{"formula": "Ag₂PdCoF₆", "sg": "P1̄", "xc": "EV93", "magnetization M [μ_B/atom]": 0.30}
{"formula": "Cd3Ga2GeO8", "sg": "Cm", "case": "neutral O vacancy (site 5 of 8), 28-atom cell", "xc": "r²SCAN", "mean outward relaxation of the nearest neighbours around the defect [Å]": -0.114, "largest atomic shift in the host crystal [Å]": 0.438}
{"formula": "Au₄Ag₃", "sg": "Immm", "xc": "PET-OMAD-S (machine-learned potential)", "lowest zone-center optical phonon frequency (negative if imaginary) [cm⁻¹]": 38.80}
{"formula": "CuZrF6", "sg": "C2/m", "xc": "r²SCAN", "closest atom–atom distance [Å]": 1.916}
{"formula": "CuZnRhO₄", "sg": "Imma", "case": "substitutional gold on the zinc site (Au_Zn), 1 in every 4 substituted", "xc": "PBEsol", "substitutional energy [eV]": 3.60}
{"formula": "RbHS (0 1 0)", "sg": "P2₁/m", "case": "slab thickness = 20.2 Å", "xc": "PBEsol+D3(BJ)", "CBM depth below vacuum [eV]": 1.59}
{"formula": "MnNi₃ (1 0 0)", "sg": "I4/mmm", "case": "slab thickness = 7.0 Å", "xc": "HSE06", "calculated band gap [eV]": 0.00, "observed": "bulk MnNi3 (ordered fcc, Pm-3m): band gap 0 eV (metallic, no gap)"}
{"formula": "NiGaF₆", "sg": "R3̄", "xc": "r²SCAN", "lattice parameter a [Å]": 4.910, "unit cell dimension c [Å]": 13.06, "density [g/cm3]": 4.427, "mean nearest-neighbour (NN) spacing [Å]": 1.892, "closest atom–atom distance [Å]": 1.891}
{"formula": "Al₂O₃", "sg": "Pm", "case": "substitutional chlorine on the oxygen site (Cl_O) (site 8 of 9), 1 in every 18 substituted", "xc": "PBEsol", "substitutional energy [eV]": 5.05}
{"formula": "Ga₂AlN₃ (1 1 0)", "sg": "C222₁", "case": "slab thickness = 12.7 Å", "xc": "mBEEF", "CBM depth below vacuum [eV]": 5.65}
{"formula": "Rb₂WClI₃Br₂", "sg": "Cm", "xc": "mBEEF", "remark": "doubtful: the cell and its end members may not have kept one structure", "enthalpy of mixing ΔH_mix from the I4mm end members Rb₂WClBr₅ and Rb₂WClI₅ [meV per atom]": -0.881}
{"formula": "ScZr₄Cu", "sg": "P4/mmm", "xc": "r²SCAN", "calculated band gap [eV]": 0.00}
{"formula": "TiWCu", "case": "(100) surface slab, thickness t ≈ 8 Å (ordered-cell indices), Ag substitution at the outermost Cu sites", "xc": "r²SCAN", "magnetization M [μ_B/atom]": 0.13}
{"formula": "LiTlCl₄", "sg": "C2/m", "xc": "LDA", "electron band mass [m_0]": 0.51}
{"formula": "ordered In₀.₂₅Ga₀.₇₅As", "sg": "P3m1", "case": "neutral gallium monovacancy (V_Ga) (site 2 of 3), 32-atom host supercell, chemical potentials taken from the elemental phases", "xc": "PET-MAD-S 1.6 (machine-learned potential)", "formation enthalpy [eV]": 3.60}
{"formula": "Ga₇P₃As₄", "sg": "R3", "case": "substitutional bismuth on the arsenic site (Bi_As) (site 2 of 2), 1 in every 8 substituted", "xc": "HSE06", "remark": "doubtful: it includes the strain energy of another functional's geometry", "substitutional energy [eV]": 1.37}
{"formula": "CaMgSi2P4", "sg": "I-4", "xc": "PBEsol", "remark": "without LO-TO splitting", "highest phonon wavenumber at q = 0 (without LO–TO splitting) [cm⁻¹]": 512}
{"formula": "BaIrPtGa2", "sg": "P4/nmm", "case": "(100) surface, 6.6 Å film", "xc": "r²SCAN", "work function φ [eV]": 3.55}
{"formula": "Mo₈Ru (1 1 0)", "sg": "I4/mmm", "case": "slab thickness = 6.6 Å", "xc": "HISS", "work function φ [eV]": 4.89}
{"formula": "Mg₃S₂Se (0 1 0)", "sg": "Cc", "case": "slab thickness = 6.1 Å", "xc": "r²SCAN", "surface energy σ [J/m^2]": 0.63}
{"formula": "RuIrPd", "sg": "P3m1", "case": "(11-20) surface, 6.8 Å film", "xc": "HSE06", "remark": "doubtful: it includes the strain energy of another functional's geometry", "surface energy σ [J/m^2]": 2.67}
{"formula": "LaZnRhGe₂ (1 0 0)", "sg": "I4̄m2", "case": "slab thickness = 4.2 Å", "xc": "HSE06", "remark": "doubtful", "D(E) averaged from about 0.2 eV below to about 0.2 eV above E_F [states/eV per atom]": 0.577}
{"formula": "ordered Mg₀.₁₂₅Cd₀.₆₂₅Hg₀.₂₅Te", "sg": "Pm", "case": "neutral tellurium monovacancy (V_Te) (site 1 of 8), 32-atom supercell", "xc": "PBEsol", "D(E) averaged from about 0.4 eV below to about 0.4 eV above E_F [states/eV per atom]": 0.217}
{"formula": "ordered InGaTe₀.₅S₂.₅", "sg": "Cm", "xc": "r²SCAN+D3(BJ)", "density [g/cm3]": 4.540, "mean nearest-neighbour (NN) spacing [Å]": 2.362, "lattice parameter a [Å]": 19.88, "unit-cell edge length b [Å]": 3.885, "unit cell dimension c [Å]": 6.223, "conventional-cell β [°]": 90.71}